Simulation summary

At the v2-sregTM level, an ultrathin sheet of TiMoSe4 shows a work function of 5.79 eV.

According to r²SCAN+rVV10, an antimony substitutional on silicon (SbSi) (site 1 of 2) in two-layer pseudowollastonite (monocalcium silicate) (C2/c, monoclinic) (1 in 6) (remark: doubtful: it includes the strain energy of another functional's geometry) has a substitution energy of 6.76 eV.

According to GGA-PBEsol, a stannous sulfide(0 0 1) slab (P4/nmm, tetragonal) (23.0 Å film) has an electron affinity of 3.68 eV. Measurements on SnS (Pnma) find an electron affinity of 3.65 eV (single crystal, 300 K, XPS and IPES).

At the r²SCAN level, a neutral oxygen vacancy (VO) (next to 5 Mg and 1 Ni) in Mg6CoNiO8 (P4/mmm, tetragonal) (32-atom cell) (remark: doubtful: the moment doesn't fit the electron count, so bands are partly filled on this k-mesh) shows a net spin moment of the cell of 9.73 μB and a largest spin moment on one atom of 2.632 μB.

At the GGA-PBEsol level, CaRh2GaGe (I4mm, tetragonal) shows a density of states within about 0.4 eV of the Fermi level of 0.407 states/eV per atom.

According to mBEEF, an AgAl5(10-10) slab (P-3m1, trigonal) (12.4 Å film) has a work function of 4.42 eV.

According to GGA-PBEsol, ordered Bi3Sb2Se0.5S0.5 (C2/m, monoclinic) has a volume of 29.5 Å³/atom.

At the rev-vdW-DF2 level, a neutral tungsten vacancy (VW) (next to 3 Se and 3 Te) in ordered WS0.5SeTe0.5 (P3m1, trigonal) (24-atom cell, from the pure elements) shows a formation energy of 2.95 eV.